BaSrW2O8 (I-4m2)
functional: DFT-r2SCAN
static dielectric constant: 7